First-principles data

Calculations on Al(CH3)2Cl adsorbed on the mixed aluminum/scandium-terminated (111) face of Al3Sc already covered with 8.6 CH3 species per square nanometer (simulation cell of 1.16 nm² in the surface plane) with rev-vdW-DF2 (remark: this method missed its lab check on clean surfaces) yield a binding energy to the surface (negative if bound) of -0.64 eV. With GGA-PBEsol, we obtain for the band of the symmetric N-H stretch of hydrogen-bonded NH2 bonded to Hf and Si (one mode per cell) at the reacting site after the step N-HfCl3* + N2H4 → N-HfCl2(NHNH2)* + HCl (earlier: HfCl4 binds at N-H and loses Cl as HCl) on β-phase Si3N4 (0001) surface with areal densities of 6.0 NH2/nm² and 6.0 NH/nm² (lateral cell size 1.5 nm²) (remark: the product may have lower forms) a ⟨d⟩ of the stretching bonds of 1.040 Å.